Computed values

When the adsorbed product of the step Ni(CO)4 → Ni(CO)3* + CO on α-Al2O3 (0001) (hydroxylated, bridging OH: 15.3 nm⁻²) (surface coverage 0.73 nm⁻²) is calculated with r2SCAN on r2SCAN+rVV10 geometries (remark: the product may have lower forms), the ΔE_vac (adsorbate-covered minus adsorbate-free surface) is 0.73 eV. We ran DD-r2SCAN on the point defect W_Hf in HfO2 (Pca2_1) (μ_tot(q = -4) = 0 μB, μ_tot(q = -5) = 1 μB) (remark: one charge is never the lowest (negative U); an unsure charge correction) and found that its offset ΔQ of the potential energy curve minima for charge states -4 and -5 is 3.14 amu^½ Å and its maximum atomic displacement between charge states -4 and -5 is 0.17 Å.